Crystal; Space group; Functional; Width of the middle 80% of the filled Pd d states [eV]
PdCa₂Sb; Fm-3m; r²SCAN+rVV10; 1.63